First-principles data

DFT (r2SCAN) run on YGe₆₄ in P4̄3m, Bᵢ center finished: relaxation volume Ω_rel of an interstitial boron atom = -5.5 Å³, change in total cell magnetisation on addition of one boron atom = 0.00 μB
DFT (r2SCAN) run on Zr₃TiN₄ in R3̄m, Bᵢ center finished: relaxation volume Ω_rel of an interstitial boron atom = 8.8 Å³, change in total cell magnetisation on addition of one boron atom = 0.00 μB
r2SCAN+rVV10 run on AgIn₃P₂Te₂ in P4̄m2, Bᵢ center finished: relaxation volume Ω_rel of an interstitial boron atom = -4.1 Å³, change in total cell magnetisation on addition of one boron atom = 1 μB
DFT (r2SCAN) run on MgRu2O6 in P42/mnm, interstitial B finished: relaxation volume Ω_rel of an interstitial boron atom = 4.1 Å³, change in total cell magnetisation on addition of one boron atom = 2.13 μB
DFT (r2SCAN) run on Ta₃W in Immm, Bᵢ center finished: relaxation volume Ω_rel of an interstitial boron atom = 9.3 Å³, change in total cell magnetisation on addition of one boron atom = 0.00 μB
DFT (r2SCAN) run on CsC2N5 in C2/c, interstitial B finished: relaxation volume Ω_rel of an interstitial boron atom = 30.8 Å³, change in total cell magnetisation on addition of one boron atom = 1 μB
DFT (r2SCAN) run on Pt₂Te in P6₃/mmc, Bᵢ center finished: relaxation volume Ω_rel of an interstitial boron atom = 6.4 Å³, change in total cell magnetisation on addition of one boron atom = 0.00 μB